Calculated properties

At the level of a mean-field microkinetic model on rev-vdW-DF2 (worse than guessing on published processes), thermal ALD of HfSi on Si-terminated HfSi(210) (axes b < c < a) from HfCl4, then Si2H6 (doses: 10 Pa for 2 s then 100 Pa for 10 s, with 5 s purges) (remark: this model missed its lab check; no growth of HfSi; that may be false, as this functional puts deposition too far uphill) shows a net Hf growth per cycle at 100 °C of 0.00 atoms/nm², a net Si growth per cycle at 100 °C of 0.00 atoms/nm², a net Hf growth per cycle at 200 °C of 0.00 atoms/nm², a net Si growth per cycle at 200 °C of 0.00 atoms/nm², a net Hf growth per cycle at 300 °C of 0.00 atoms/nm² and a net Si growth per cycle at 300 °C of 0.00 atoms/nm².
According to a mean-field microkinetic model on RPBE//rev-vdW-DF2 (worse than guessing on published processes), thermal ALD of HfN on Hf/N-terminated HfN(100) from HfCpCl3, then N2H4 (doses: 10 Pa for 2 s then 100 Pa for 10 s, with 5 s purges) (remark: this model missed its lab check; the model lacks some of a nitride's states, so a lack of growth may be false; growth from the precursor alone may be false; the model has no sink for the precursor's carbon, so any that stays limits growth; saturation is unsure, as dense layers rebuild the surface; no growth of HfN; that may be false, as this functional puts deposition too far uphill) has a net Hf growth per cycle at 100 °C of 0.00 atoms/nm², a net N growth per cycle at 100 °C of 0.00 atoms/nm², a net Hf growth per cycle at 200 °C of 0.00 atoms/nm², a net N growth per cycle at 200 °C of 0.00 atoms/nm², a net Hf growth per cycle at 400 °C of 0.023 atoms/nm² and a net N growth per cycle at 400 °C of 0.031 atoms/nm².